At the GGA-PBE level, a neutral vacancy on the Ti sublattice (site 2 of 3) in Ti5TlSe8 in C2/m (28-atom cell) shows a near-Fermi-level density of states (DOS, window half-width ≈ 0.4 eV) of 0.604 states/eV per atom.
At the GGA-PBEsol level, Al2TaTi in Amm2 shows a near-Fermi-level density of states (DOS, window half-width ≈ 0.4 eV) of 0.661 states/eV per atom.
According to GGA-PBE, Ir-site Nb in IrS2 in Pa-3 (1 in 8) (remark: doubtful) has a near-Fermi-level density of states (DOS, window half-width ≈ 0.4 eV) of 0.363 states/eV per atom.
According to revPBE, Si-site Ga (site 3 of 7) in Si7CGe6 in Cm (7.14% Ga) has a near-Fermi-level density of states (DOS, window half-width ≈ 0.4 eV) of 0.132 states/eV per atom.
According to DFT-LDA, SnGa2Ag9 in P-3m1 has a near-Fermi-level density of states (DOS, window half-width ≈ 0.4 eV) of 0.316 states/eV per atom.
According to GGA-PBE, Mo-site Cr (site 1 of 2) in MoN in P63/mmc (1 in 16) (remark: doubtful) has a near-Fermi-level density of states (DOS, window half-width ≈ 0.4 eV) of 0.464 states/eV per atom.
At the LAK level, a neutral vacancy on the Al sublattice (next to 3 Al and 8 Cu) in CuAl in P-1 (30-atom cell) shows a near-Fermi-level density of states (DOS, window half-width ≈ 0.4 eV) of 0.232 states/eV per atom.
According to DFT-LDA, Zr-site Pb in TiZrN2 in R-3m (14.3% Pb) has a near-Fermi-level density of states (DOS, window half-width ≈ 0.4 eV) of 0.348 states/eV per atom.
At the GGA-PBEsol level, a neutral Si vacancy (site 4 of 4) in SnSi4CGe4 in Cm (30-atom cell) shows a near-Fermi-level density of states (DOS, window half-width ≈ 0.4 eV) of 0.251 states/eV per atom.
At the rev-vdW-DF2 level, a neutral vacancy on the Pt sublattice in PtTe in R-3m (28-atom cell) shows a near-Fermi-level density of states (DOS, window half-width ≈ 0.4 eV) of 0.492 states/eV per atom.
According to DFT-LDA, LiInO in Cmmm (under -0.8% of biaxial strain in the (110) plane (on the ordered crystal's own axes)) has a near-Fermi-level density of states (DOS, window half-width ≈ 0.4 eV) of 0.153 states/eV per atom.
At the GGA-PBEsol level, CaCu5-type Cu5Y in P6/mmm shows a near-Fermi-level density of states (DOS, window half-width ≈ 0.4 eV) of 0.523 states/eV per atom.
At the GGA-PBEsol level, Sb-site Ge in L21 Ni2MnSb (1 in 8) shows a near-Fermi-level density of states (DOS, window half-width ≈ 0.4 eV) of 0.586 states/eV per atom, a degree of spin polarisation around E_F of -10.87 %, a M_tot per cell of 30.79 μ_B and a largest atomic spin magnetic moment of 3.457 μ_B.
At the rev-vdW-DF2 level, Se substituting for Br in PtPBr in P3m1 (1 in 9) shows a near-Fermi-level density of states (DOS, window half-width ≈ 0.4 eV) of 0.264 states/eV per atom.
According to MS2, Ba2CaPbO in P4/mmm has a near-Fermi-level density of states (DOS, window half-width ≈ 0.4 eV) of 0.227 states/eV per atom.
At the r²SCAN level, C-site N (site 2 of 4) in Ta2ZrC3 in P-3m1 (1 in 18) shows a near-Fermi-level density of states (DOS, window half-width ≈ 0.4 eV) of 0.265 states/eV per atom.
According to r2SCAN+D4, pyrite CuS2 has a near-Fermi-level density of states (DOS, window half-width ≈ 0.4 eV) of 0.475 states/eV per atom.
At the r²SCAN level, a neutral vacancy on the Cu sublattice in Al4CuRu in I422 (24-atom cell) shows a near-Fermi-level density of states (DOS, window half-width ≈ 0.4 eV) of 0.465 states/eV per atom.
According to r²SCAN, CaZn2Sb2 in P-3m1 has a near-Fermi-level density of states (DOS, window half-width ≈ 0.4 eV) of 0.031 states/eV per atom.
At the revPBE+SOC level, Sn2Cu2AgPd3 in Pm shows a near-Fermi-level density of states (DOS, window half-width ≈ 0.4 eV) of 0.391 states/eV per atom.
At the r2SCAN+SOC level, Si-site Ge (next to 2 Ni, 4 Pt and 5 Si) in NiPtSi2 in Pm (16.7% Ge) shows a near-Fermi-level density of states (DOS, window half-width ≈ 0.4 eV) of 0.276 states/eV per atom.
At the DFT-LDA level, HfB2 in Cmmm shows a near-Fermi-level density of states (DOS, window half-width ≈ 0.4 eV) of 0.092 states/eV per atom.
According to r²SCAN, NbTa3 in Fm-3m has a near-Fermi-level density of states (DOS, window half-width ≈ 0.4 eV) of 1.284 states/eV per atom and an enthalpy of mixing ΔH_mix with respect to pure Im-3m niobium and Im-3m tantalum of 5.675 meV/atom.
According to GGA-PBEsol, a neutral Co vacancy in Fe7Co in I4/mmm (under -2.4% of biaxial strain in the (001) plane, 32-atom cell) has a near-Fermi-level density of states (DOS, window half-width ≈ 0.4 eV) of 0.884 states/eV per atom, a degree of spin polarisation around E_F of 16.13 %, a M_tot per cell of 68.68 μ_B and a largest atomic spin magnetic moment of 2.412 μ_B.